| Crystal | Space group | System | Theory | Remark | Defect formation energy [eV] |
|---|---|---|---|---|---|
| AgGa6 | P4/mmm | neutral Ga vacancy (12-fold site), 28-atom cell, Ga-rich | SevenNet-l3i5 (machine-learned potential) | - | 0.13 |
| SrCo2Ga5 | Immm | neutral missing Ga atom (v_Ga) (8-fold site), 32-atom cell, from the pure elements | GGA-PBEsol | - | 2.17 |
| Sc4BiAsSe2 | P2/m | neutral missing Sc atom (v_Sc) (next to 1 As, 2 Bi and 3 Se), 32-atom cell, from the pure elements | HSE | doubtful: it includes the strain energy of another functional's geometry | 1.18 |
| ordered SrAuP0.5As0.5 | P-6m2 | neutral missing Au atom (v_Au) (next to 3 P), 24-atom cell, from the pure elements | revTPSS | doubtful: it includes the strain energy of another functional's geometry | 0.60 |
| Hf5ZrN6 | R32 | neutral interstitial N (N_i), 48-atom cell, from the pure elements | r²SCAN | doubtful | 2.83 |
| Rh3Ni2 | I4/mmm | neutral missing Rh atom (v_Rh) (next to 4 Ni and 8 Rh), 25-atom cell, Ni-rich | GGA-PBEsol | - | 1.87 |
| Ba3ZnO4 | R-3c | neutral interstitial Zn (Zn_i), 32-atom cell, from the pure elements | r²SCAN | - | 2.72 |
| MgRuCoSi | F-43m | neutral Ru-on-Co antisite defect (Ru_Co), 32-atom cell, from the pure elements | r²SCAN | - | -0.07 |
| La8As3PS4 | R-3m | neutral H interstitial, 32-atom cell, from the pure elements | HSE | doubtful: it includes the strain energy of another functional's geometry | 0.23 |
| In2GaSe2S | P3m1 | neutral In-on-Ga antisite defect (In_Ga) (site 1 of 2), 36-atom cell, from the pure elements | MACE-MPA-0+D3(BJ) (machine-learned potential) | - | 0.10 |
| Sc4AuGa3 | Pmm2 | neutral Ga-on-Sc antisite defect (Ga_Sc) (next to 2 Au and 5 Ga), 32-atom cell, from the pure elements | r²SCAN | - | 1.58 |
| CaSc2Zn9 | C2/m | neutral missing Zn atom (v_Zn) (site 1 of 4), 36-atom cell, from the pure elements | r²SCAN | - | 1.84 |